Relaxed structures from a DFT study of Ge on Ga's site at the As core of the Lomer edge dislocation in GaAs (F-43m)

They can include metastable forms and reference structures, such as a clean host or a free molecule. Learned potentials proposed many of the starting structures, and made any amorphous part.

The defect in the dipole's cell (As280Ga279Ge, net moment 1 μB), relaxed in r2SCAN:
560
Lattice="19.9079 -20.1493 -2.0116 19.9108 20.1493 1.9971 0 0 16.0337" pbc="T T T"
Ga 19.963 -17.974 0.007
As 22.058 -16.558 0
As 18.077 -16.502 0.003
Ga 24.435 -12.279 -0.006
Ga 20.448 -12.233 0.003
Ga 16.552 -12.145 -0.008
Ga 12.633 -11.981 -0.005
As 26.512 -10.886 -0.011
As 22.46 -10.803 -0.006
As 10.617 -10.675 -0.005
As 14.642 -10.683 -0.008
As 18.533 -10.75 -0.006
Ga 8.632 -6.675 -0.003
Ga 12.598 -6.675 -0.005
Ga 16.498 -6.562 -0.006
Ga 20.37 -6.471 -0.007
Ga 24.382 -6.465 -0.009
Ga 28.469 -6.387 -0.011
Ga 32.568 -6.391 -0.013
As 10.615 -5.363 -0.004
As 6.726 -5.223 -0.003
As 14.503 -5.224 -0.005
As 18.356 -5.036 -0.007
As 22.32 -5.025 -0.008
As 26.36 -4.976 -0.009
As 34.68 -4.987 -0.013
As 30.518 -4.867 -0.01
Ga 9.399 -1.238 -0.004
Ga 11.834 -1.239 -0.004
Ga 5.559 -0.824 -0.001
Ga 15.68 -0.822 -0.006
Ga 1.558 -0.742 -0.01
Ga 19.693 -0.741 -0.007
Ga 23.731 -0.697 -0.008
Ga 37.274 -0.726 -0.02
Ga 27.813 -0.623 -0.01
Ga 33.222 -0.638 -0.008
As 19.553 -19.403 1.991
Ga 18.301 -15.083 2.006
Ga 22.265 -15.13 2.005
As 20.336 -13.663 2
As 24.351 -13.733 1.996
As 16.477 -13.517 1.999
Ga 18.531 -9.355 1.999
Ga 22.46 -9.358 1.998
Ga 26.501 -9.397 1.994
Ga 10.616 -9.332 2
Ga 14.629 -9.334 1.997
As 8.606 -8.017 2.001
As 12.625 -8.018 1.998
As 16.578 -7.931 1.998
As 20.472 -7.896 1.997
As 24.468 -7.925 1.996
As 28.508 -7.883 1.993
Ga 10.615 -4.031 2
Ga 6.844 -3.862 2.001
Ga 14.387 -3.863 1.999
Ga 18.162 -3.623 1.997
Ga 22.132 -3.593 1.996
Ga 26.223 -3.519 1.995
Ga 34.812 -3.531 1.992
Ga 30.517 -3.371 1.994
As 8.79 -2.512 2
As 12.439 -2.514 2
As 5.119 -2.212 2.003
As 16.111 -2.214 1.998
As 20.049 -2.146 1.997
As 24.06 -2.117 1.996
As 36.98 -2.127 1.994
As 28.221 -2.021 1.994
As 32.818 -2.027 1.998
Ga 8.189 1.909 2.003
Ga 13.052 1.908 1.999
Ga 4.066 2.101 2.011
Ga 17.18 2.098 1.997
Ga 21.193 2.147 1.997
Ga 25.125 2.209 1.996
Ga 35.929 2.206 2
Ga 28.794 2.678 1.995
Ga 32.261 2.675 1.993
As 10.616 3.104 2
As 6.245 3.468 2.004
As 14.993 3.466 1.999
As 19.098 3.584 1.998
As 23.066 3.642 1.996
As 26.771 3.932 1.995
As 34.285 3.93 1.993
As 30.529 4.274 1.993
Ga 8.6 7.716 2
Ga 12.632 7.713 2
Ga 16.709 7.862 1.999
Ga 20.7 7.901 1.997
Ga 24.597 8.007 1.995
Ga 28.512 8.169 1.993
As 10.615 9.237 1.999
As 14.629 9.259 2
As 18.686 9.336 1.998
As 22.61 9.396 1.996
As 26.504 9.47 1.994
Ga 24.642 13.587 1.995
Ga 16.754 13.675 1.999
Ga 20.77 13.672 1.997
As 18.817 15.118 1.999
As 22.782 15.114 1.996
Ga 19.954 -17.997 3.999
As 22.048 -16.562 4
As 18.08 -16.503 4.003
Ga 24.435 -12.279 3.999
Ga 20.446 -12.238 4.002
Ga 16.546 -12.137 4.002
Ga 12.631 -11.979 4.004
As 26.512 -10.886 3.998
As 18.533 -10.75 4.002
As 22.459 -10.805 4.001
As 10.615 -10.674 4.005
As 14.638 -10.678 4.003
Ga 8.632 -6.675 4.005
Ga 12.599 -6.677 4.003
Ga 16.498 -6.562 4.003
Ga 20.37 -6.472 4.001
Ga 24.382 -6.464 3.999
Ga 28.47 -6.387 3.998
Ga 32.569 -6.389 3.996
As 10.615 -5.364 4.004
As 6.726 -5.223 4.005
As 14.503 -5.224 4.004
As 18.355 -5.036 4.002
As 22.32 -5.025 4
As 26.36 -4.975 3.999
As 34.683 -4.984 3.996
As 30.519 -4.865 3.998
Ga 9.4 -1.238 4.005
Ga 11.834 -1.239 4.005
Ga 5.556 -0.821 4.008
Ga 15.68 -0.822 4.002
Ga 1.542 -0.737 4.01
Ga 19.693 -0.741 4.001
Ga 23.73 -0.697 4
Ga 37.315 -0.699 3.993
Ga 27.812 -0.623 3.998
Ga 33.236 -0.628 3.999
As 7.751 0.53 4.007
As 13.482 0.528 4.003
As 3.68 0.697 4.011
As 17.555 0.695 4.001
As 21.587 0.746 4.001
As 25.62 0.823 4
As 35.431 0.824 3.999
As 29.283 1.34 3.999
As 31.771 1.338 3.996
Ga 10.617 4.63 4.005
Ga 6.406 4.912 4.008
Ga 14.831 4.908 4.003
Ga 18.885 5.007 4.002
Ga 22.848 5.056 4.001
Ga 26.68 5.305 3.999
Ga 34.374 5.305 3.997
Ga 30.527 5.575 3.998
As 8.583 6.211 4.005
As 12.651 6.209 4.004
As 16.795 6.409 4.003
As 20.811 6.479 4.001
As 24.665 6.631 4
As 28.517 6.836 3.998
As 32.537 6.836 3.997
Ga 10.613 10.741 4.003
Ga 14.637 10.748 4.004
Ga 18.684 10.782 4.002
Ga 22.61 10.79 4
Ga 26.514 10.816 3.999
As 16.673 12.217 4.004
As 20.668 12.25 4.001
As 24.562 12.218 3.999
As 12.627 12.263 4.004
Ga 22.974 16.534 3.996
Ga 19.004 16.55 4.001
As 21.081 18.015 3.997
As 19.553 -19.403 6.006
Ga 18.3 -15.083 6.001
Ga 22.265 -15.131 5.996
As 20.336 -13.663 6.005
As 24.351 -13.734 6.001
As 16.478 -13.517 6.006
Ga 18.531 -9.355 6.005
Ga 22.46 -9.358 6.003
Ga 26.501 -9.397 6.002
Ga 10.615 -9.332 6.009
Ga 14.629 -9.334 6.009
As 8.606 -8.017 6.01
As 12.625 -8.018 6.009
As 16.577 -7.931 6.007
As 20.472 -7.896 6.005
As 24.468 -7.925 6.003
As 28.508 -7.883 6.002
Ga 10.616 -4.031 6.008
Ga 6.845 -3.862 6.01
Ga 14.387 -3.863 6.008
Ga 18.162 -3.623 6.005
Ga 22.132 -3.593 6.004
Ga 26.224 -3.518 6.003
Ga 34.819 -3.524 5.997
Ga 30.52 -3.369 6.002
As 8.792 -2.512 6.008
As 12.439 -2.514 6.009
As 5.12 -2.213 6.011
As 16.111 -2.214 6.006
As 20.049 -2.146 6.005
As 24.06 -2.117 6.005
As 36.986 -2.12 5.995
As 28.221 -2.021 6.002
As 32.823 -2.023 6.002
Ga 8.188 1.91 6.01
Ga 13.052 1.908 6.007
Ga 4.06 2.104 6.013
Ga 17.18 2.098 6.005
Ga 21.193 2.147 6.005
Ga 25.125 2.208 6.004
Ga 35.934 2.21 6.001
Ga 28.793 2.678 6.003
Ga 32.261 2.676 6
As 10.617 3.104 6.009
As 6.244 3.468 6.01
As 14.993 3.466 6.007
As 19.098 3.584 6.006
As 23.066 3.642 6.005
As 26.771 3.932 6.003
As 34.284 3.93 6
As 30.528 4.275 6.002
Ga 8.6 7.716 6.008
Ga 12.632 7.714 6.008
Ga 16.709 7.862 6.007
Ga 20.7 7.901 6.005
Ga 24.596 8.008 6.004
Ga 28.511 8.171 6.003
As 10.615 9.237 6.007
As 14.629 9.259 6.009
As 18.686 9.337 6.006
As 22.609 9.397 6.005
As 26.503 9.472 6.004
Ga 24.64 13.591 6.001
Ga 16.756 13.678 6.008
Ga 20.77 13.675 6.005
As 18.818 15.122 6.007
As 22.78 15.119 6.001
Ga 19.962 -17.976 7.991
As 22.057 -16.559 7.999
As 18.076 -16.503 8.004
Ga 24.434 -12.279 8.004
Ga 20.448 -12.233 8.002
Ga 16.551 -12.144 8.012
Ga 12.633 -11.98 8.012
As 26.512 -10.886 8.006
As 22.46 -10.803 8.008
As 10.617 -10.675 8.014
As 14.642 -10.682 8.014
As 18.533 -10.75 8.01
Ga 8.632 -6.675 8.014
Ga 12.598 -6.674 8.012
Ga 16.498 -6.561 8.011
Ga 20.37 -6.471 8.008
Ga 24.382 -6.464 8.007
Ga 28.47 -6.387 8.006
Ga 32.569 -6.39 8.002
As 10.614 -5.363 8.013
As 6.726 -5.223 8.014
As 14.503 -5.224 8.012
As 18.356 -5.035 8.01
As 22.32 -5.025 8.008
As 26.36 -4.976 8.007
As 34.682 -4.985 7.997
As 30.519 -4.867 8.004
Ga 9.399 -1.238 8.013
Ga 11.834 -1.239 8.013
Ga 5.556 -0.821 8.014
Ga 15.68 -0.822 8.011
Ga 1.542 -0.737 8.016
Ga 19.693 -0.741 8.01
Ga 23.73 -0.697 8.009
Ga 37.315 -0.7 7.999
Ga 27.813 -0.623 8.006
Ga 33.235 -0.628 8.006
As 7.751 0.53 8.014
As 13.482 0.528 8.011
As 3.679 0.697 8.015
As 17.555 0.695 8.009
As 21.587 0.746 8.009
As 25.62 0.823 8.008
As 35.431 0.824 8.002
As 29.282 1.34 8.007
As 31.77 1.339 8.003
Ga 10.617 4.63 8.013
Ga 6.406 4.912 8.013
Ga 14.831 4.908 8.011
Ga 18.885 5.007 8.01
Ga 22.848 5.056 8.009
Ga 26.68 5.304 8.007
Ga 34.374 5.305 8.002
Ga 30.527 5.574 8.006
As 8.583 6.211 8.013
As 12.651 6.209 8.012
As 16.795 6.409 8.011
As 20.811 6.479 8.009
As 24.665 6.631 8.008
As 28.518 6.836 8.007
As 32.537 6.836 8.005
Ga 10.613 10.741 8.011
Ga 14.638 10.749 8.013
Ga 18.684 10.783 8.01
Ga 22.61 10.791 8.009
Ga 26.512 10.819 8.008
As 16.673 12.218 8.012
As 24.56 12.222 8.008
As 12.627 12.263 8.011
As 20.668 12.251 8.009
Ga 22.979 16.528 8.009
Ga 19.007 16.555 8.011
As 21.09 18.006 8.01
As 19.547 -19.408 9.999
Ga 18.317 -15.085 9.994
Ga 22.261 -15.119 9.985
As 20.337 -13.653 10.011
As 24.353 -13.731 10.013
As 16.484 -13.526 10.021
Ga 18.532 -9.355 10.013
Ga 22.459 -9.357 10.011
Ga 26.501 -9.396 10.01
Ga 10.616 -9.332 10.017
Ga 14.629 -9.333 10.016
As 8.606 -8.017 10.018
As 12.625 -8.017 10.017
As 16.578 -7.931 10.016
As 20.472 -7.895 10.013
As 24.468 -7.925 10.012
As 28.508 -7.883 10.01
Ga 10.614 -4.03 10.017
Ga 6.843 -3.862 10.018
Ga 14.387 -3.862 10.017
Ga 18.162 -3.623 10.014
Ga 22.132 -3.593 10.012
Ga 26.224 -3.519 10.011
Ga 34.811 -3.533 10.003
Ga 30.517 -3.373 10.008
As 8.79 -2.511 10.017
As 12.439 -2.514 10.018
As 5.118 -2.212 10.019
As 16.111 -2.213 10.015
As 20.05 -2.146 10.014
As 24.06 -2.117 10.013
As 36.978 -2.129 9.995
As 28.222 -2.021 10.01
As 32.818 -2.028 10.007
Ga 8.189 1.909 10.017
Ga 13.053 1.908 10.015
Ga 4.065 2.101 10.015
Ga 17.181 2.098 10.014
Ga 21.193 2.146 10.014
Ga 25.125 2.208 10.012
Ga 35.928 2.207 10.003
Ga 28.794 2.678 10.012
Ga 32.261 2.675 10.006
As 10.617 3.104 10.017
As 6.245 3.468 10.017
As 14.993 3.466 10.015
As 19.098 3.584 10.015
As 23.066 3.642 10.013
As 26.771 3.932 10.012
As 34.284 3.931 10.006
As 30.529 4.274 10.01
Ga 8.599 7.716 10.017
Ga 12.632 7.713 10.017
Ga 16.709 7.862 10.015
Ga 20.701 7.901 10.013
Ga 24.597 8.008 10.012
Ga 28.512 8.17 10.011
As 10.615 9.236 10.016
As 14.629 9.259 10.017
As 18.686 9.337 10.014
As 22.61 9.397 10.012
As 26.504 9.471 10.011
Ga 24.64 13.591 10.014
Ga 16.756 13.678 10.015
Ga 20.77 13.675 10.014
As 18.818 15.122 10.014
As 22.78 15.119 10.016
Ge 19.955 -18.011 12.015
As 18.074 -16.51 12.021
As 22.063 -16.536 12.017
Ga 24.434 -12.277 12.016
Ga 20.448 -12.233 12.019
Ga 16.55 -12.139 12.019
Ga 12.633 -11.98 12.021
As 26.512 -10.885 12.014
As 22.459 -10.802 12.017
As 10.617 -10.675 12.021
As 14.64 -10.68 12.02
As 18.533 -10.749 12.019
Ga 8.632 -6.675 12.022
Ga 12.599 -6.675 12.02
Ga 16.499 -6.561 12.02
Ga 20.37 -6.471 12.017
Ga 24.382 -6.464 12.016
Ga 28.469 -6.387 12.014
Ga 32.568 -6.391 12.011
As 10.615 -5.363 12.021
As 6.726 -5.223 12.022
As 14.503 -5.223 12.02
As 18.356 -5.035 12.018
As 22.32 -5.025 12.017
As 26.36 -4.976 12.016
As 34.68 -4.987 12.008
As 30.518 -4.867 12.013
Ga 9.399 -1.238 12.021
Ga 11.834 -1.239 12.022
Ga 5.558 -0.824 12.024
Ga 15.68 -0.822 12.019
Ga 1.557 -0.742 12.035
Ga 19.693 -0.741 12.018
Ga 23.731 -0.697 12.017
Ga 37.276 -0.728 12.01
Ga 27.813 -0.623 12.015
Ga 33.224 -0.638 12.012
As 7.749 0.529 12.022
As 13.482 0.528 12.02
As 3.681 0.698 12.022
As 17.555 0.696 12.018
As 21.588 0.746 12.018
As 25.621 0.822 12.016
As 35.418 0.82 12.004
As 29.284 1.34 12.016
As 31.772 1.338 12.011
Ga 10.616 4.629 12.022
Ga 6.405 4.91 12.02
Ga 14.831 4.908 12.02
Ga 18.885 5.007 12.019
Ga 22.849 5.056 12.017
Ga 26.681 5.304 12.016
Ga 34.376 5.301 12.01
Ga 30.53 5.573 12.015
As 8.581 6.21 12.022
As 12.65 6.209 12.021
As 16.795 6.409 12.02
As 20.812 6.479 12.018
As 24.666 6.631 12.016
As 28.52 6.835 12.015
As 32.54 6.834 12.014
Ga 10.613 10.741 12.019
Ga 14.637 10.749 12.021
Ga 18.684 10.782 12.019
Ga 22.61 10.79 12.017
Ga 26.514 10.817 12.016
As 16.673 12.217 12.019
As 20.668 12.25 12.017
As 24.562 12.218 12.016
As 12.627 12.263 12.018
Ga 22.974 16.533 12.021
Ga 19.004 16.55 12.02
As 21.081 18.015 12.023
As 19.549 -19.406 14.032
Ga 18.318 -15.084 14.046
As 20.338 -13.653 14.027
As 24.353 -13.732 14.019
As 16.485 -13.527 14.017
Ga 18.532 -9.354 14.024
Ga 22.459 -9.357 14.023
Ga 26.501 -9.396 14.019
Ga 10.616 -9.332 14.025
Ga 14.629 -9.333 14.024
As 8.606 -8.017 14.026
As 12.625 -8.017 14.024
As 16.578 -7.931 14.024
As 20.472 -7.895 14.022
As 24.468 -7.925 14.02
As 28.508 -7.883 14.018
Ga 10.615 -4.03 14.026
Ga 6.845 -3.864 14.026
Ga 14.387 -3.862 14.025
Ga 18.162 -3.623 14.022
Ga 22.132 -3.593 14.021
Ga 26.223 -3.519 14.02
Ga 34.804 -3.539 14.015
Ga 30.514 -3.373 14.018
As 8.791 -2.512 14.025
As 12.439 -2.514 14.026
As 5.12 -2.213 14.028
As 16.111 -2.213 14.023
As 20.05 -2.146 14.022
As 24.06 -2.117 14.021
As 36.972 -2.14 14.012
As 28.221 -2.021 14.019
As 32.816 -2.029 14.019
Ga 8.181 1.908 14.027
Ga 13.052 1.908 14.024
Ga 4.061 2.086 14.03
Ga 17.181 2.098 14.022
Ga 21.195 2.147 14.022
Ga 25.129 2.209 14.021
Ga 35.918 2.172 14.019
Ga 28.8 2.68 14.02
Ga 32.274 2.67 14.016
As 10.613 3.104 14.026
As 6.233 3.47 14.027
As 14.993 3.466 14.024
As 19.099 3.584 14.023
As 23.069 3.642 14.021
As 26.776 3.932 14.02
As 34.302 3.928 14.016
As 30.541 4.272 14.018
Ga 8.599 7.716 14.025
Ga 12.631 7.713 14.025
Ga 16.709 7.862 14.024
Ga 20.7 7.901 14.022
Ga 24.597 8.007 14.021
Ga 28.512 8.17 14.019
As 10.615 9.237 14.024
As 14.628 9.259 14.025
As 18.686 9.336 14.022
As 22.609 9.396 14.021
As 26.504 9.471 14.02
Ga 24.642 13.587 14.02
Ga 16.754 13.675 14.024
Ga 20.77 13.672 14.022
As 18.817 15.118 14.023
As 22.782 15.114 14.021
Ga 22.262 -15.118 14.05
As 7.75 0.53 16.032
As 13.482 0.528 16.028
As 3.682 0.698 16.038
As 17.555 0.696 16.026
As 21.588 0.746 16.026
As 25.621 0.823 16.025
As 35.416 0.82 16.032
As 29.283 1.34 16.024
As 31.771 1.338 16.022
Ga 10.616 4.629 16.029
Ga 6.405 4.91 16.034
Ga 14.831 4.908 16.028
Ga 18.885 5.007 16.027
Ga 22.849 5.056 16.025
Ga 26.682 5.304 16.024
Ga 34.377 5.301 16.023
Ga 30.53 5.573 16.022
As 8.581 6.21 16.029
As 12.65 6.209 16.029
As 16.795 6.409 16.028
As 20.812 6.479 16.026
As 24.667 6.631 16.025
As 28.52 6.834 16.023
As 32.541 6.834 16.021
Ga 10.613 10.741 16.028
Ga 14.636 10.748 16.029
Ga 18.683 10.781 16.027
Ga 22.61 10.789 16.025
Ga 26.514 10.817 16.024
As 16.672 12.216 16.028
As 20.668 12.249 16.026
As 24.562 12.218 16.024
As 12.626 12.263 16.028
Ga 19.004 16.544 16.028
Ga 22.982 16.524 16.026
As 21.089 18.001 16.027
